DFT results

rev-vdW-DF2 predicts that SiH3CH3* → CH3* + SiH3* on the Si-terminated (10-11) surface of hexagonal MoSi2 has a transition-state C–Si bond length for the bond being broken of 2.15 Å, a magnitude of the TS imaginary frequency with the slab atoms held fixed of 359 cm-1, a net Bader charge of the adsorbate at the transition state of -0.12 e and a ZPE(TS) − ZPE(reactant state) of -0.05 eV.

rev-vdW-DF2 predicts that loss of SiH3 from adsorbed SiH3CH3, giving CH3* and SiH3*, on Si-terminated CoSi2(111) already carrying 6.3 CH2CHCH2 per nm² (periodic surface cell of 1.12 square nanometres) (remark: the barrier may be too high, as the path starts above the reactants' lowest state; a structure isn't fully relaxed; the surface itself rearranges; the layer rearranges into a higher form than its reference, and a lower one may exist; the search may have missed a lower arrangement of the layer; the barrier may be too low, as DFT didn't follow the whole path) has a transition-state C–Si bond length for the bond being broken of 2.71 Å, a magnitude of the TS imaginary frequency with the slab atoms held fixed of 249 cm-1, a net Bader charge of the adsorbate at the transition state of -0.32 e and a ZPE(TS) − ZPE(reactant state) of -0.05 eV.